DFT results

## K5InSe4 (space group P21/c), (011) surface
r2SCAN+rVV10 results
surface energy: 0.3 J/m²

## scandium niobium carbide (ScNb5C6) (space group #164), (01-14) surface plane
DFT (r2SCAN) results
surface energy: 1.5 J/m²

## Al2GeSb4Zn(114) surface (space group #121)
DFT (r2SCAN) results
surface energy: 0.7 J/m²

## Li3Pb2Lu3Te8 (space group R-3m), (01-12) surface
r2SCAN+rVV10 results
surface energy: 0.4 J/m²

## intermetallic Cs2CdSn(310) surface (space group #63)
r2SCAN+rVV10 results
surface energy: 0.3 J/m²

## As6MoSi12(0001) surface (space group #148)
DFT (r2SCAN) results
surface energy: 0.3 J/m²

## MnSe (manganese(II) selenide) (space group #194), (10-10) surface plane
DFT (r2SCAN) results
surface energy: 0.5 J/m²

## barium strontium silver telluride (Ba3Sr3Ag4Te14) (space group #147), (01-11) surface plane
r2SCAN+rVV10 results
remark: perhaps lowered by a distortion
surface energy: 0.5 J/m²

## lithium magnesium indium arsenide (LiMgIn3As4) (space group #115), (101) surface plane
r2SCAN+rVV10 results
remark: may be polar
surface energy: 0.8 J/m²

## cadmium zinc arsenide (CdZnAs4) (space group #14), (110) surface plane
r2SCAN+rVV10 results
surface energy: 0.5 J/m²

## 9R-barium ruthenium trioxide(20-25) surface (space group #166)
DFT (r2SCAN) results
surface energy: 1.0 J/m²

## NbGe2 (space group P6222), (0001) surface
DFT (r2SCAN) results
surface energy: 1.9 J/m²